DFT results

HSE06 run on scheelite-type lead tungstate finished: calculated minimum direct energy gap = 4.71 eV; vs measured: band gap 3.9 eV (scheelite)
rVV10 run on Eu (Im-3m) finished: cell parameter a = 4.273 Å